Simulation summary

Formula & Space group & Case & Method & Remark & Surface energy [J/m²] \\
\hline
MnNi5 & Cmmm & (151) facet & DFT-r2SCAN & - & 2.4 \\
Zr2Co2In & P4/mbm & (110) facet & DFT-r2SCAN & - & 1.9 \\
ScInTe3 & Cmc21 & (010) facet & r²SCAN+rVV10 & - & 0.1 \\
AgBO2 & Cc & (110) facet & DFT-r2SCAN & - & 0.4 \\
Mg15HgIn4 & P4/mmm & (113) surface & DFT-r2SCAN & - & 0.7 \\
CaB4 & P4/mbm & (221) facet & DFT-r2SCAN & - & 1.9 \\
SrLaAu3 & Cmcm & (101) facet & DFT-PBEsol & - & 0.8 \\
FeCo4 & I4/m & (210) facet & DFT-r2SCAN & - & 2.7 \\
SrLaNiRuO6 & Pc & (10-2) facet & DFT-r2SCAN & may be polar & 1.4 \\
MnIr2Ga4 & R-3m & (0001) surface & DFT-r2SCAN & - & 1.4 \\
dolomite-type SrMg(CO3)2 & - & (10-17) facet & DFT-r2SCAN & - & 0.6 \\
Ti6PtIn & Fm-3m & (110) facet & DFT-r2SCAN & - & 1.9 \\
TiTaSi & Fmmm & (011) facet & DFT-r2SCAN & - & 2.6 \\
TbSc2 & R-3m & (01-15) facet & DFT-r2SCAN & - & 1.1 \\
HgZn2Te2Se & Cmc21 & (010) facet & r²SCAN+rVV10 & - & 0.3 \\
tetragonal TlInSe2 & I4/mcm & (110) facet & r²SCAN+rVV10 & - & 0.3 \\
SrSeO4 & I41/a & (114) facet & DFT-r2SCAN & - & 0.6 \\
Fe5Pt3 & Cmmm & (110) facet & DFT-r2SCAN & - & 2.1 \\
Ca4Ni3C5 & C2/m & (001) surface, no spin & DFT-r2SCAN & - & 0.9 \\
KAsF6 & R-3 & (11-20) facet & DFT-r2SCAN & - & 0.1 \\
W7Mo & R-3m & (13-41) surface & DFT-r2SCAN & - & 3.8 \\
LaAlSi2 & P-3m1 & (0001) facet & DFT-r2SCAN & - & 0.9 \\
Tl3S2 & P21/m & (11-1) surface & r²SCAN+rVV10 & perhaps lowered by a distortion & 0.3 \\
zinc-blende CdS & F-43m & (110) surface & DFT-r2SCAN & - & 0.5 \\